According to r2SCAN+rVV10, Se$_{48}$Te$_{32}$Ge$_{20}$ glass (remark: a learned potential made the glass) has a harmonic heat capacity (500 K) of 0.263 J/(g K) and a harmonic heat capacity (600 K) of 0.264 J/(g K).